crystal & case & method & remark & harmonic frequency of the highest-energy normal mode [1/cm] \\
\hline
Fe(C2H2N3)(H2O)5⁺ (aq) & octahedral, quintet, ligand bound by 1 ring N; ligand, in any protonation state: 1,2,4-triazole & B3LYP-D4/C-PCM with no outer waters & - & 3833 \\
aqueous [GeCl5(H2O)]⁻ ion & octahedral, singlet & B3LYP-D4/C-PCM with no outer waters & - & 3773 \\
[Ga(C2H7O7P2)(H2O)4]²⁺(aq) & octahedral, singlet, ligand bound by 2 phosphoryl O, protonated at alcohol O and phosphoryl O ×3; ligand, in any protonation state: 1-hydroxyethane-1,1-diphosphonate & B3LYP-D4/C-PCM with no outer waters & - & 3791 \\
aqueous [Ga(C3H2O4)2(H2O)2]⁻ & octahedral, singlet, ligand bound by 4 carboxyl O; ligand, in any protonation state: malonate & B3LYP-D4/C-PCM with no outer waters & - & 3806 \\
aqueous [Bi(HO2)(OH)(H2O)3]⁺ & roughly square pyramidal, singlet, ligand bound by 1 O, protonated at O; ligand, in any protonation state: peroxide & B3LYP-D4/C-PCM with no outer waters & - & 3828 \\
HfF3(H2O)5⁺ (aq) & dodecahedral, singlet & B3LYP-D4/C-PCM with no outer waters & a structure keeps a stray imaginary mode & 3827 \\
[Ru(C2H6NO)(H2O)4]²⁺(aq) & octahedral, doublet, ligand bound by 1 alcohol O and 1 amine N; ligand, in any protonation state: ethanolamine & B3LYP-D4/C-PCM with no outer waters & - & 3806 \\
In(C2H3O2)2(H2O)4⁺ (aq) & octahedral, singlet, ligand bound by 2 carboxyl O; ligand, in any protonation state: acetate & B3LYP-D4/C-PCM with no outer waters & - & 3801 \\
aqueous [AuI(H2O)] complex & linear, singlet & B3LYP-D4/C-PCM with no outer waters & - & 3790 \\
aqueous species Ru(NH2OH)2(H2O)4³⁺ & octahedral, doublet, ligand bound by 1 O on N and 1 amine N, protonated at O on N and amine N; ligand, in any protonation state: hydroxylamine & B3LYP-D4/C-PCM with no outer waters & - & 3788 \\
aqueous [Ru(HO2)2(OH)2(H2O)2] complex & octahedral, triplet, ligand bound by 2 O, protonated at O ×2; ligand, in any protonation state: peroxide & B3LYP-D4/C-PCM with no outer waters & - & 3780 \\
[Al(C3H7NO2)(OH)(H2O)4]²⁺(aq) & octahedral, singlet, ligand bound by 1 carboxyl O, protonated at amine N; ligand, in any protonation state: L-alaninate & B3LYP-D4/C-PCM with no outer waters & - & 3855 \\
aqueous [MoO2(C6H4O2)(OH)(H2O)]⁻ & distorted octahedral, singlet, ligand bound by 2 phenolic O; ligand, in any protonation state: catecholate & B3LYP-D4/C-PCM with no outer waters & - & 3841 \\
SbOF2(OH)3²⁻ ion in water solution & octahedral, singlet & B3LYP-D4/C-PCM with no outer waters & - & 3782 \\
Ce(HO2)(OH)(H2O)5⁺ (aq) & distorted dodecahedral, doublet, ligand bound by 1 O and 1 OH, protonated at coordinated O; ligand, in any protonation state: peroxide & B3LYP-D4/C-PCM with no outer waters & - & 3857 \\
aqueous [WO(O2)2(OH)(H2O)]⁻ & distorted pentagonal bipyramidal, singlet, ligand bound by 4 O; ligand, in any protonation state: peroxide & B3LYP-D4/C-PCM with no outer waters & - & 3832 \\
aqueous [OsO4(OH)]⁻ ion & trigonal bipyramidal, singlet & B3LYP-D4/C-PCM with no outer waters & - & 3788 \\
aqueous [Y(C6H5O7)(H2O)5] complex & dodecahedral, singlet, ligand bound by 1 alcohol OH and 2 carboxyl O, protonated at coordinated alcohol O; ligand, in any protonation state: citrate & B3LYP-D4/C-PCM with no outer waters & - & 3838 \\
aqueous [MoOF3(OH)(H2O)]⁻ ion & distorted octahedral, doublet & B3LYP-D4/C-PCM with no outer waters & - & 3837 \\
[In(C2H7O7P2)(H2O)4]²⁺(aq) & octahedral, singlet, ligand bound by 2 phosphoryl O, protonated at alcohol O and phosphoryl O ×3; ligand, in any protonation state: 1-hydroxyethane-1,1-diphosphonate & B3LYP-D4/C-PCM with no outer waters & - & 3789 \\
aqueous C2F3O2⁻ ion & singlet; ligand, in any protonation state: trifluoroacetate & B3LYP-D4/C-PCM with no outer waters & - & 1683 \\
Al(H3SiO4)(OH)(H2O)4⁺ (aq) & octahedral, singlet, ligand bound by 1 O, protonated at O ×3; ligand, in any protonation state: silicate & B3LYP-D4/C-PCM with no outer waters & - & 3851 \\
aqueous [Ge(C4H4O6)(OH)3(H2O)]⁻ ion & distorted octahedral, singlet, ligand bound by 1 alcohol O and 1 carboxyl O, protonated at alcohol O and carboxyl O; ligand, in any protonation state: L-tartrate & B3LYP-D4/C-PCM with no outer waters & - & 3837 \\
aqueous [Pb(NH3)3(H2O)2]²⁺ & roughly square pyramidal, singlet & B3LYP-D4/C-PCM with no outer waters & - & 3842 \\
aqueous [Ni(SO3)(H2O)5] & octahedral, triplet, ligand bound by 1 O; ligand, in any protonation state: sulfite & B3LYP-D4/C-PCM with no outer waters & - & 3827 \\
GeF5(OH)²⁻ ion in water solution & octahedral, singlet & B3LYP-D4/C-PCM with no outer waters & - & 3807 \\
Ag(C3H4N2)(H2O)3⁺ (aq) & roughly tetrahedral, singlet, ligand bound by 1 ring N, protonated at ring N; ligand, in any protonation state: pyrazole & B3LYP-D4/C-PCM with no outer waters & - & 3843 \\
aqueous [Pd(NH2OH)(OH)(H2O)2]⁺ & square planar, singlet, ligand bound by 1 amine N, protonated at O on N; ligand, in any protonation state: hydroxylamine & B3LYP-D4/C-PCM with no outer waters & - & 3790 \\
aqueous [Ru(C2H6O7P2)(H2O)4]⁺ & octahedral, doublet, ligand bound by 2 phosphoryl O, protonated at alcohol O and phosphoryl O ×2; ligand, in any protonation state: 1-hydroxyethane-1,1-diphosphonate & B3LYP-D4/C-PCM with no outer waters & - & 3786 \\
[Y(H3SiO4)(H2O)7]²⁺(aq) & dodecahedral, singlet, ligand bound by 1 O, protonated at O ×3; ligand, in any protonation state: silicate & B3LYP-D4/C-PCM with no outer waters & - & 3844 \\
aqueous [MoOCl2(OH)2(H2O)]⁻ ion & distorted octahedral, doublet & B3LYP-D4/C-PCM with no outer waters & - & 3818 \\
Ni(C6H4O2)2(H2O)2²⁻ ion in water solution & octahedral, triplet, ligand bound by 4 phenolic O; ligand, in any protonation state: catecholate & B3LYP-D4/C-PCM with no outer waters & - & 3830 \\